DFT results

Q: What does TASK on r2SCAN+rVV10 geometries give for a shorted capacitor of tetragonal (P4mm) PbZr0.5Ti0.5O3 (001) between Ir(001) electrodes (16 cation planes thick, ending in (Zr,Ti)O2 below and PbO above, ordered alloy, fcc Ir strained to fit the film, abrupt single-domain model, at the top electrode) (remark: the same calculation in r2SCAN+rVV10 missed its lab check; a band edge is near the Fermi level in r2SCAN+rVV10, so carriers may spill into the film; includes any change in the interface's bonding)?
A: The ferroelectric modulation of the electron barrier height (polarisation away from minus towards the electrode) is 0.08 eV.

Task: estimate the TASK on r2SCAN+rVV10 geometries result for a shorted capacitor of wurtzite Al0.67Sc0.33N (0001) on Ti-ended TiN(111) and under W(110) (8 cation planes thick, ordered alloy with zigzag chains of the rarer cation, rock-salt TiN and bcc W strained to fit the film, abrupt single-domain model, at the top electrode) (remark: the same calculation in r2SCAN+rVV10 missed its lab check; the bottom electrode is strained by up to 5.6%; includes any change in the interface's bonding).
Answer: ferroelectric modulation of the electron barrier height (polarisation away from minus towards the electrode) -0.49 eV

Q: What does PBEsol on r2SCAN+rVV10 geometries give for a short-circuited TaN(111)/Hf0.5Zr0.5O2(001)/TaN(111) capacitor with a polar Pca2_1 film and Ta-terminated electrodes (8 cation planes thick, ordered alloy, rock-salt TaN strained to fit the film, abrupt single-domain model, polarization counted from cubic fluorite, with 1/2 H added for each outermost cation at its top interface, at the bottom electrode) (remark: the same calculation in r2SCAN+rVV10 missed its lab check; an electrode reconstructed; includes any change in the interface's bonding)?
A: The ferroelectric modulation of the electron barrier height (polarisation away from minus towards the electrode) is -0.74 eV.

Q: What does RPBE on r2SCAN+rVV10 geometries give for an orthorhombic (Pca2_1) Hf0.5Zr0.5O2(001) ferroelectric capacitor with W(110) electrodes at zero bias (8 cation planes thick, ordered alloy, bcc W strained to fit the film, abrupt single-domain model, polarization counted from cubic fluorite, with 1/6 O added for each outermost cation at its top interface, at the top electrode) (remark: the same calculation in r2SCAN+rVV10 missed its lab check; includes any change in the interface's bonding)?
A: The ferroelectric modulation of the electron barrier height (polarisation away from minus towards the electrode) is -0.43 eV.

Task: estimate the LDA on r2SCAN+rVV10 geometries result for an orthorhombic (Pca2_1) Hf0.5Zr0.5O2(001) ferroelectric capacitor with Mo(110) electrodes at zero bias (8 cation planes thick, ordered alloy, bcc Mo strained to fit the film, abrupt single-domain model, polarization counted from cubic fluorite, with Zn in place of all the outermost cations and 1 O removed for each outermost cation at its top interface, at the bottom electrode) (remark: the same calculation in r2SCAN+rVV10 missed its lab check; includes any change in the interface's bonding).
Answer: ferroelectric modulation of the electron barrier height (polarisation away from minus towards the electrode) 0.26 eV

Q: What does RPBE on r2SCAN+rVV10 geometries give for an orthorhombic (Pca2_1) ZrO2(001) ferroelectric capacitor with W(110) electrodes at zero bias (8 cation planes thick, bcc W strained to fit the film, abrupt single-domain model, polarization counted from cubic fluorite, with 1 O added for each outermost cation at its top interface, at the bottom electrode) (remark: the same calculation in r2SCAN+rVV10 missed its lab check; includes any change in the interface's bonding)?
A: The ferroelectric modulation of the electron barrier height (polarisation away from minus towards the electrode) is -0.40 eV.

Task: estimate the PBEsol on r2SCAN+rVV10 geometries result for a shorted capacitor of polar (Pca21) Hf0.5Zr0.5O2 (111) between Pt(111) electrodes (6 cation planes thick, ordered alloy, fcc Pt strained to fit the film, abrupt single-domain model, polarization counted from cubic fluorite, with La in place of all the outermost cations and 1/2 O removed for each outermost cation at its top interface, at the top electrode) (remark: the same calculation in r2SCAN+rVV10 missed its lab check; an electrode reconstructed; includes any change in the interface's bonding).
Answer: ferroelectric modulation of the electron barrier height (polarisation away from minus towards the electrode) 0.35 eV

Q: What does spin-polarized r2SCAN+rVV10 on geometries relaxed without spin give for a wurtzite-phase GaN(0001) capacitor with SrO-terminated SrVO3(001) top and bottom electrodes shorted together (8 cation layers thick, cubic perovskite SrVO3 strained to match the film, single domain with abrupt interfaces) (remark: the same calculation in r2SCAN+rVV10 missed its lab check; an electrode reconstructed; sensitive to spin; carriers spilled into the film in r2SCAN+rVV10, so barriers and fields reflect a pinned band edge, not the interface; includes any change in the interface's bonding)?
A: The ferroelectric modulation of the electron barrier height (polarisation away from minus towards the electrode) is 3.43 eV.

Q: What does r2SCAN+rVV10 give for a short-circuited Mo(110)/wurtzite Al0.67Sc0.33N(0001)/Mo(110) capacitor (8 cation planes thick, ordered alloy with zigzag chains of the rarer cation, at -2% biaxial strain, bcc Mo strained to fit the film, abrupt single-domain model) (remark: this method missed its lab check; the electrode is strained by up to 6.3%; includes any change in the interface's bonding)?
A: The ferroelectric modulation of the electron barrier height (polarisation away from minus towards the electrode) is -0.65 eV and the effective electrode screening length (λ_eff) is -0.023 Å.

Q: What does LDA on r2SCAN+rVV10 geometries give for a short-circuited Pt(111)/wurtzite Al0.67Sc0.33N(0001)/Pt(111) capacitor (8 cation planes thick, ordered alloy with zigzag chains of the rarer cation, fcc Pt strained to fit the film, single domain, with In in place of all the outermost cations at its top interface, at the top electrode) (remark: the same calculation in r2SCAN+rVV10 missed its lab check; a band edge is near the Fermi level in r2SCAN+rVV10, so carriers may spill into the film; an interface reacted; includes any change in the interface's bonding)?
A: The ferroelectric modulation of the electron barrier height (polarisation away from minus towards the electrode) is -0.78 eV.

Q: What does RPBE on r2SCAN+rVV10 geometries give for a shorted capacitor of polar (Pca21) Hf0.5Zr0.5O2 (001) between ZrN(110) electrodes (8 cation planes thick, ordered alloy, rock-salt ZrN strained to fit the film, abrupt single-domain model, polarization counted from cubic fluorite) (remark: the same calculation in r2SCAN+rVV10 missed its lab check; the electrode is strained by up to 6.4%; an electrode reconstructed; includes any change in the interface's bonding)?
A: The ferroelectric modulation of the electron barrier height (polarisation away from minus towards the electrode) is 0.24 eV.

Task: estimate the spin-polarized r2SCAN+rVV10 on geometries relaxed without spin result for a shorted capacitor of wurtzite Al0.67Sc0.33N (0001) on Pt(111) and under Ti(0001) (8 cation planes thick, ordered alloy with zigzag chains of the rarer cation, fcc Pt and hcp Ti strained to fit the film, single domain, at the top electrode) (remark: the same calculation in r2SCAN+rVV10 missed its lab check; an electrode reconstructed; an interface reacted; includes any change in the interface's bonding).
Answer: ferroelectric modulation of the electron barrier height (polarisation away from minus towards the electrode) 0.22 eV

Q: What does PBEsol on r2SCAN+rVV10 geometries give for a PbZr0.5Ti0.5O3(001) thin-film capacitor (polar tetragonal P4mm phase) with TiC(001) electrodes at zero bias (short circuit) (17 cation planes thick, ending in (Zr,Ti)O2, ordered alloy, rock-salt TiC strained to fit the film, abrupt single-domain model) (remark: the same calculation in r2SCAN+rVV10 missed its lab check; the electrode is strained by up to 7.7%; carriers spilled into the film in r2SCAN+rVV10, so barriers and fields reflect a pinned band edge, not the interface; includes any change in the interface's bonding)?
A: The ferroelectric modulation of the electron barrier height (polarisation away from minus towards the electrode) is 1.09 eV.

Q: What does RPBE on r2SCAN+rVV10 geometries give for a shorted capacitor of wurtzite Al0.67Sc0.33N (0001) on Pt(111) and under Hf-ended HfN(111) (8 cation planes thick, ordered alloy with zigzag chains of the rarer cation, fcc Pt and rock-salt HfN strained to fit the film, abrupt single-domain model, at the top electrode) (remark: the same calculation in r2SCAN+rVV10 missed its lab check; a band edge may be pinned at the Fermi level; includes any change in the interface's bonding)?
A: The ferroelectric modulation of the electron barrier height (polarisation away from minus towards the electrode) is 0.53 eV.

Task: estimate the RPBE on r2SCAN+rVV10 geometries result for a wurtzite Al0.86B0.14N(0001) film sandwiched between Ta-terminated TaN(111) electrodes under short-circuit conditions (8-cation-layer film, minority cations ordered in zigzag chains, rocksalt TaN electrodes strained to the film lattice, monodomain) (remark: the same calculation in r2SCAN+rVV10 missed its lab check; an interface reacted; includes any change in the interface's bonding).
Answer: ferroelectric modulation of the electron barrier height (polarisation away from minus towards the electrode) -0.10 eV

Task: estimate the PBEsol with a finer k-mesh on r2SCAN+rVV10 geometries result for an orthorhombic (Pca2_1) HfO2(111) ferroelectric capacitor with Re(0001) electrodes at zero bias (single-domain film of 6 cation planes, atomically sharp contacts to hcp rhenium strained to match it, polarization with respect to the cubic fluorite phase) (remark: the same calculation in r2SCAN+rVV10 missed its lab check; includes any change in the interface's bonding).
Answer: ferroelectric modulation of the electron barrier height (polarisation away from minus towards the electrode) -0.16 eV